First-principles data

r2SCAN+D3(BJ) run on Ni2AsSe2, sheet, two layers, parallel, Se over Se finished: WF = 5.36 eV
mBEEF run on InSb₂Se, two-dimensional structure, parallel bilayer, Sb-on-In stacking (remark: doubtful) finished: WF = 5.57 eV